First-principles data

Calculations on Ge3Si [P-4m2, #115] with PBEsol (remark: doubtful: the gap is so narrow that the bands may be inverted) yield a hole mass (harmonic mean over directions) of 0.085 m_e.